compound, symmetry, theory, DOS within ~0.4 eV of EF [states/eV per atom]
Sc5Si2Te2, Cmce, vdW-DF3-opt1, 0.853